DFT results

Task: estimate the optB88-vdW//r2SCAN+rVV10 result for the reaction O-H* + Hf(OiPr)4 → O-Hf(OiPr)3* + iPrOH (Hf(OiPr)4 = tetraisopropoxohafnium) at a full inhibitor layer of (dimethylamino)trimethylsilane (bound by SiMe3(NMe2) + H* → SiC3H9* + C2H7N; 2.5 per nm²) on amorphous HfO2 film surface with an areal OH density of 6.7/nm² (1.19 nm² supercell) (remark: not checked against measurements; a surface atom is drawn up, over an unknown barrier; one patch of a glass that a learned potential made).
Answer: reaction energy from the separated reactants to the adsorbed products -0.85 eV and energy of the separated products relative to the separated reactants -0.06 eV